First-principles data

r²SCAN+rVV10 predicts that AlCs2OHF5 (space group C2/m) has a bulk elastic modulus of 34 GPa.